Compound; System; Method; Remark; Result
amorphous InGaZnO4 (cooled at 3 K/ps); "Zn atom (bonded to 4 O; 3.47 Å from the defect) at an O vacancy (charge 0; the missing O was bonded to 1 Ga and 2 Zn; nearest metals Zn at 1.5 Å, Ga at 1.7 Å, Zn at 1.9 Å, Zn at 3.2 Å and Zn at 3.5 Å)"; LAK on r²SCAN geometries; "such values missed their lab check; a learned potential made the glass"; quadrupole coupling C_Q of ⁶⁷Zn 27.1 MHz
amorphous GaZnO_x (Ga/Zn = 1/1); "Zn atom (bonded to 4 O; 2.59 Å from the defect) at interstitial H (charge -1; as a hydroxyl; nearest metals Zn at 2.5 Å, Ga at 2.6 Å, Zn at 2.6 Å, Zn at 2.6 Å and Zn at 2.6 Å)"; r2SCAN; "such values missed their lab check; a learned potential made the glass; it may ionize in a larger cell; metals trap two of the electrons, and in HSE06 such forms are almost never as stable as charge +1; includes a lasting rearrangement of the glass"; "quadrupole coupling C_Q of ⁶⁷Zn -24.8 MHz; field-gradient asymmetry η 0.38"
a-In–Ga–Zn–O with cation ratio In:Ga:Zn = 2:1:2; "Zn atom (bonded to 4 O; 3.48 Å from the defect) at an O vacancy (charge +2; the missing O was bonded to 1 In, 1 Ga and 1 Zn; nearest metals Zn at 2.3 Å, Ga at 2.7 Å, In at 3.0 Å, In at 3.1 Å and Ga at 3.4 Å)"; LAK on r²SCAN geometries; "such values missed their lab check; a learned potential made the glass"; quadrupole coupling C_Q of ⁶⁷Zn -23.8 MHz
amorphous InZnO_x (In/Zn = 1/5); "Zn atom (bonded to 4 O; 3.79 Å from the defect) at an O vacancy holding one H (charge +1; as H on metal; the missing O was bonded to 1 In and 4 Zn; nearest metals Zn at 1.8 Å, Zn at 2.2 Å, In at 2.2 Å, Zn at 2.6 Å and Zn at 2.7 Å)"; HSE06 on r²SCAN geometries; "such values missed their lab check; a learned potential made the glass; the sign means little, as η is near 1"; quadrupole coupling C_Q of ⁶⁷Zn -19.1 MHz
a-In–Ga–Zn–O with cation ratio In:Ga:Zn = 4:2:3; Zn atom (bonded to 4 O at 1.86 to 2.13 Å), pristine, quenched model 3; r2SCAN; "such values missed their lab check; a learned potential made the glass"; "quadrupole coupling C_Q of ⁶⁷Zn 26.1 MHz; field-gradient asymmetry η 0.63"
amorphous GaZnO_x (Ga/Zn = 5/1); Zn atom (bonded to 4 O at 1.92 to 2.05 Å), pristine, quenched model 2; r²SCAN with semicore states; "such values missed their lab check; a learned potential made the glass"; quadrupole coupling C_Q of ⁶⁷Zn 46.3 MHz
amorphous InZnO_x (In/Zn = 1/1); Zn atom (bonded to 4 O at 1.93 to 2.05 Å), pristine, quenched model 1; LAK on r²SCAN geometries; "such values missed their lab check; a learned potential made the glass"; quadrupole coupling C_Q of ⁶⁷Zn 22.9 MHz
a-In–Ga–Zn–O with cation ratio In:Ga:Zn = 1:1:4; "Zn atom (bonded to 4 O; to 5 O without the defect; 2.59 Å from the defect) at interstitial H (charge -1; as a hydroxyl; nearest metals Zn at 2.4 Å, Zn at 2.6 Å, Zn at 2.6 Å, Ga at 2.7 Å and In at 2.7 Å)"; LAK on r²SCAN geometries; "such values missed their lab check; a learned potential made the glass; the structure isn't a minimum in HSE06; it may ionize in a larger cell; metals trap two of the electrons, and in HSE06 such forms are almost never as stable as charge +1"; quadrupole coupling C_Q of ⁶⁷Zn 28.7 MHz
amorphous In-Ga-Zn oxide (In:Ga:Zn = 5:1:3); Zn atom (bonded to 5 O at 1.98 to 2.30 Å), defect-free, quenched sample 1; r2SCAN; "such values missed their lab check; a learned potential made the glass"; "quadrupole coupling C_Q of ⁶⁷Zn 17.9 MHz; field-gradient asymmetry η 0.66"
a-In–Ga–Zn–O with cation ratio In:Ga:Zn = 1:1:2; Zn atom (bonded to 4 O at 1.95 to 2.04 Å), pristine, quenched model 4; r²SCAN with semicore states; "such values missed their lab check; a learned potential made the glass"; quadrupole coupling C_Q of ⁶⁷Zn 18.3 MHz
a-In–Ga–Zn–O with cation ratio In:Ga:Zn = 2:3:1; Zn atom (bonded to 5 O at 1.95 to 2.29 Å), pristine, quenched model 2; LAK on r²SCAN geometries; "such values missed their lab check; a learned potential made the glass"; quadrupole coupling C_Q of ⁶⁷Zn -23.2 MHz
a-In–Ga–Zn–O with cation ratio In:Ga:Zn = 1:2:1; "Zn atom (bonded to 4 O; 3.77 Å from the defect) at interstitial H (charge -1; as H on metal; nearest metals Zn at 1.8 Å, In at 1.9 Å, Zn at 2.8 Å, Ga at 3.0 Å and Zn at 3.2 Å)"; r2SCAN; "such values missed their lab check; a learned potential made the glass; usually not the lowest form at this charge; includes a lasting rearrangement of the glass"; "quadrupole coupling C_Q of ⁶⁷Zn -13.4 MHz; field-gradient asymmetry η 0.34"
amorphous InZnO_x (In/Zn = 1/3); Zn atom (bonded to 4 O at 1.95 to 2.02 Å) (the higher in coupling of 2 such), pristine, quenched model 2; r2SCAN; "such values missed their lab check; a learned potential made the glass"; "quadrupole coupling C_Q of ⁶⁷Zn -11.7 MHz; field-gradient asymmetry η 0.73"
a-In–Ga–Zn–O with cation ratio In:Ga:Zn = 5:1:6; "Zn atom (bonded to 4 O; 3.74 Å from the defect) at an O vacancy holding one H (charge +1; as H on metal; the missing O was bonded to 1 In, 1 Ga and 1 Zn; nearest metals Ga at 1.8 Å, Zn at 2.0 Å, In at 2.5 Å, Zn at 3.3 Å and In at 3.8 Å)"; LAK on r²SCAN geometries; "such values missed their lab check; a learned potential made the glass"; quadrupole coupling C_Q of ⁶⁷Zn 39.0 MHz
amorphous GaZnO_x (Ga/Zn = 1/5); Zn atom (bonded to 4 O at 1.95 to 2.08 Å), pristine, quenched model 2; r2SCAN; "such values missed their lab check; a learned potential made the glass"; "quadrupole coupling C_Q of ⁶⁷Zn 21.1 MHz; field-gradient asymmetry η 0.41"
a-In–Ga–Zn–O with cation ratio In:Ga:Zn = 2:2:1; "Zn atom (bonded to 4 O; 2.59 Å from the defect) at interstitial H (charge -1; as a hydroxyl; nearest metals Zn at 2.6 Å, In at 2.7 Å, In at 2.8 Å, In at 3.0 Å and Ga at 3.2 Å)"; HSE06 on r²SCAN geometries; "such values missed their lab check; a learned potential made the glass; metals trap two of the electrons, and in HSE06 such forms are almost never as stable as charge +1; includes a lasting rearrangement of the glass"; quadrupole coupling C_Q of ⁶⁷Zn -28.6 MHz
amorphous InZnO_x (In/Zn = 1/2); "Zn atom (bonded to 4 O; 3.10 Å from the defect) at interstitial H (charge -1; as H on metal; nearest metals Zn at 1.6 Å, Zn at 1.8 Å, Zn at 2.3 Å, Zn at 3.1 Å and In at 3.3 Å)"; LAK on r²SCAN geometries; "such values missed their lab check; a learned potential made the glass; usually not the lowest form at this charge; includes a lasting rearrangement of the glass"; quadrupole coupling C_Q of ⁶⁷Zn 30.1 MHz
a-In–Ga–Zn–O with cation ratio In:Ga:Zn = 1:3:6; Zn atom (bonded to 4 O at 1.93 to 2.02 Å), pristine, quenched model 4; HSE06 on r²SCAN geometries; "such values missed their lab check; a learned potential made the glass"; quadrupole coupling C_Q of ⁶⁷Zn 20.5 MHz